Simulation summary

HSE06 predicts that the point defect Zr_Y in orthorhombic YAgS2 [P212121] (25% Zr) has a computed maximum bandgap in the neighbourhood of the Fermi energy of 1.549 eV and a computed energy gap between occupied and unoccupied states of 0.000 eV.
BEEF-vdW gives the (100) surface of ScAlGe [P4/nmm] (15.4 Å film) a workfunction of 4.03 eV.